DFT results

| Crystal | Space group | Functional | Remark | Alloy formation enthalpy from the P3m1 parent compounds ZrPI and HfPI [meV/atom] |
|---|---|---|---|---|
| HfZrP2I2 | Pm | HSEsol | doubtful: it includes the strain energy of another functional's geometry | -0.096 |